According to PET-MAD-S 1.6 (machine-learned potential), rhombohedral mercury selenide (HgSe) (R3m) (fixed CdSe cell) has a bulk modulus of 54 GPa. Experimentally, unstrained HgSe (F-43m) has a bulk modulus of 53.8 GPa. At the PET-MAD-S 1.6 (machine-learned potential) level, orthorhombic Al₄N₂PSb (Amm2) (remark: doubtful: it relaxed to a cell whose proportions differ from the given one's by over 8%) shows a bulk modulus of 102 GPa. At the GGA-PBEsol level, B1 indium monoselenide (under 1.5 GPa) shows a bulk modulus of 68 GPa. Experimentally, InSe (rock-salt, Fm-3m) has a bulk modulus of 51.2 GPa (high-pressure phase, equation of state extrapolated to zero pressure, powder XRD). According to MACE-MPA-0 (machine-learned potential), trigonal Co₄Mn₃Pt₃ (P3m1) has a bulk modulus of 160 GPa.